Compound & Symmetry & Functional & Bulk modulus B$_{0}$ [GPa] \\
\hline
Cs₄SeSO₆ & P3m1, no. 156 & SevenNet-l3i5 (machine-learned potential) & 18 \\
Fe$_{3}$CoPtNi$_{3}$ & Fmmm, no. 69 & MACE-MPA-0 (machine-learned potential) & 196 \\